[GGA-PBEsol] TiSi2-type TiGe2, (010) face, 10.7 Å film: mean density of states in a window of roughly ±0.2 eV centred on E_F = 0.526 states/eV per atom
[r2SCAN+D4] AlCu [P-6m2, no. 187], (11-20) face, 8.3 Å film: mean density of states in a window of roughly ±0.2 eV centred on E_F = 0.343 states/eV per atom
[GGA-PBE] PtPd2Ni3Si3 [Amm2, no. 38], (010) face, 15.9 Å film: mean density of states in a window of roughly ±0.2 eV centred on E_F = 0.306 states/eV per atom
[GGA-PBE] PdNiGeSi [Pmn21]: mean density of states in a window of roughly ±0.2 eV centred on E_F = 0.279 states/eV per atom
[GGA-PBEsol] ZrCoH3 [Cmcm, no. 63]: mean density of states in a window of roughly ±0.2 eV centred on E_F = 0.465 states/eV per atom, spin polarisation of the electronic states near the Fermi level = 4.26 %, maximum local spin moment = 0.268 Bohr magnetons
[BLYP] NiZn, (110) thin film, about 8 Å thick, with Hg for the outermost Zn: mean density of states in a window of roughly ±0.2 eV centred on E_F = 0.566 states/eV per atom
[r²SCAN] HfTaC2 [R-3m], (11-20) surface, 9.6 Å film: mean density of states in a window of roughly ±0.2 eV centred on E_F = 0.340 states/eV per atom
[DFT-LDA] VPt3 [Pm-3m, no. 221], (111) face, 9.0 Å film: mean density of states in a window of roughly ±0.2 eV centred on E_F = 1.259 states/eV per atom, spin polarisation of the electronic states near the Fermi level = 54.76 %, maximum local spin moment = 0.981 Bohr magnetons
[DFT-LDA] ZrTiGeSi3 [C2, no. 5], (100) face, 6.5 Å film: mean density of states in a window of roughly ±0.2 eV centred on E_F = 0.577 states/eV per atom
[PBEsol+D3(BJ)] Zn2Al3, (010) film, about 14 Å thick ({110} on the underlying cubic axes) (remark: doubtful): mean density of states in a window of roughly ±0.2 eV centred on E_F = 0.348 states/eV per atom
[RPBE] MgSi [P-1, no. 2], (010) face, 17.3 Å film: mean density of states in a window of roughly ±0.2 eV centred on E_F = 0.292 states/eV per atom
[GGA-PBEsol] Lu2AlGaB8 [Amm2, no. 38], (010) face, 13.8 Å film: mean density of states in a window of roughly ±0.2 eV centred on E_F = 0.270 states/eV per atom
[r²SCAN] Li2AuGa [F-43m, no. 216], (110) face, 4.4 Å film: mean density of states in a window of roughly ±0.2 eV centred on E_F = 0.235 states/eV per atom
[WC] damiaoite (PtIn2), (111) face, 14.9 Å film: mean density of states in a window of roughly ±0.2 eV centred on E_F = 0.419 states/eV per atom
[AM05] Mg2Sc [P63/mmc, no. 194], (10-10) face, 11.1 Å film: mean density of states in a window of roughly ±0.2 eV centred on E_F = 1.252 states/eV per atom
[GGA-PBE] Hf2Si [I4/mcm]: mean density of states in a window of roughly ±0.2 eV centred on E_F = 0.402 states/eV per atom
[r²SCAN] Y2BiO2 [I4/mmm, no. 139]: mean density of states in a window of roughly ±0.2 eV centred on E_F = 0.119 states/eV per atom
[DFT-LDA] Fe [Im-3m, no. 229], (111) face, 12.7 Å film (remark: doubtful): mean density of states in a window of roughly ±0.2 eV centred on E_F = 1.200 states/eV per atom
[GGA-PBE] CuAuSn [I4/mmm], (001) surface, 13.0 Å film: mean density of states in a window of roughly ±0.2 eV centred on E_F = 0.339 states/eV per atom
[r2SCAN+rVV10] PtAu [P-6m2, no. 187] (remark: doubtful): mean density of states in a window of roughly ±0.2 eV centred on E_F = 0.455 states/eV per atom
[r²SCAN] LiLaVO4 [P4/nmm, no. 129], (100) face, 7.6 Å film: mean density of states in a window of roughly ±0.2 eV centred on E_F = 0.184 states/eV per atom, maximum local spin moment = 0.779 Bohr magnetons
[GGA-PBE] TaNbC2 [P-6m2, no. 187], (11-20) face, 3.7 Å film: mean density of states in a window of roughly ±0.2 eV centred on E_F = 0.302 states/eV per atom
[DFT-LDA] NbMoS2Se2 [Pm, no. 6]: mean density of states in a window of roughly ±0.2 eV centred on E_F = 0.446 states/eV per atom
[GGA-PBE] PbSnSe2Te [R3m, no. 160], 2D slab, 1 layer: mean density of states in a window of roughly ±0.2 eV centred on E_F = 0.443 states/eV per atom